Calculated properties

When Ni2ZnAl2 (P-3m1) is calculated with r2SCAN meta-GGA, the formation energy per atom is -0.5 eV atom⁻¹. When Mg2Cd2Hg4Te3Se5 (I4mm) is calculated with mBEEF (remark: doubtful: it includes the strain energy of another functional's geometry), the formation energy per atom is -0.3 eV atom⁻¹. When a SrV3O8(100) slab (C2/m) (8.6 Å film) is calculated with HSE06 hybrid DFT (remark: doubtful: it includes the strain energy of another functional's geometry), the surface energy σ is 1.1 J/m². We ran DFT (PBEsol) on SrMnSb2 (P4/nmm) (remark: not the ground state) and found that its cell volume per atom is 26 Å³/atom. We ran HSE06 hybrid DFT on a neutral zirconium vacancy (17-fold site) in Zr5Pb3P (P63/mcm) (36-atom cell) and found that its electronic density of states near the Fermi level (within about 0.4 eV) is 0.466 states/eV per atom. When ZnSiO3 (Pnma) is calculated with DFT (PBEsol), the shear modulus (VRH average) is 146.7 GPa, the Young's modulus E in the Hill approximation is 371.2 GPa and the isotropic Poisson ratio (VRH) is 0.265. When an antimony-on-selenium substitution (next to 1 Si and 1 Sn) in SnGe2SiSe8 (P2) (1 in 16) is calculated with TASK, the total magnetic moment per cell is 1 μ_B and the largest local magnetic moment (spin contribution) is 0.382 μ_B. When a neutral copper interstitial in tetragonal CsAgCl2 (32-atom cell) is calculated with DFT-LDA (remark: doubtful), the total magnetic moment per cell is 0.001 μ_B and the largest local magnetic moment (spin contribution) is 0.000 μ_B. We ran r2SCAN meta-GGA on a platinum-on-gold substitution in NbAu2 (P6/mmm) (5.56% Pt) and found that its electronic density of states near the Fermi level (within about 0.4 eV) is 0.321 states/eV per atom. We ran rVV10 on a neutral lanthanum vacancy in La2SeF2Cl2 (R-3m) (28-atom cell, from the pure elements) (remark: doubtful: the cell, or its vacuum, may be too small for this result) and found that its formation enthalpy is 9.5 eV. When the (110) surface of AgAl3 (P4/nmm) (10.2 Å film) is calculated with DFT-LDA (remark: doubtful: it includes the strain energy of another functional's geometry), the surface energy σ is 1.2 J/m². When a FeIr2Ni(100) slab (I-4m2) (5.5 Å film) is calculated with PBEsol+DMFT, the largest lasting magnetic moment of any d shell in the paramagnetic regime is 2.635 μ_B and the largest equal-time local magnetic moment of any d shell is 2.834 μ_B. We ran LDA+U on Ru2TaVO8 (Imm2) and found that its calculated energy gap is 0.0 eV. When a neutral indium vacancy (site 2 of 4) in CuIn5Se8 (C2) (28-atom cell) is calculated with DFT (PBEsol), the mean radial displacement of the defect's first coordination shell (positive outward) is -0.250 Å and the largest displacement of a host atom is 0.534 Å. When a barium-on-lanthanum substitution (site 2 of 2) in La2YScO6 (R3) (1 in 6) is calculated with r2SCAN meta-GGA, the lattice parameter a is 5.961 Å, the lattice constant c is 15.02 Å, the doped-site bond distance d_avg, averaged over the 6 nearest neighbours is 2.660 Å and the relative change in mean atomic volume is 1.718 %. We ran r2SCAN meta-GGA on a bismuth-on-zinc substitution (site 2 of 2) in ordered Mg0.625Zn0.375Se (Cmm2) (1 in 6) and found that its total magnetic moment per cell is 1.001 μ_B and its largest local magnetic moment (spin contribution) is 0.313 μ_B.